Calculated properties

CdFeI4 in I-4 by r²SCAN+U+rVV10 → hole mass (in the ab plane) 2.5 m_e, hole mass (along c) 2.8 m_e
Co2MnPaO6 in P1 by r²SCAN+U → hole mass (at 12° from [01−1]) 1.2 m_e, hole mass (at 11° from [1−1−1]) 2.3 m_e, hole mass (at 15° from a) 3.7 m_e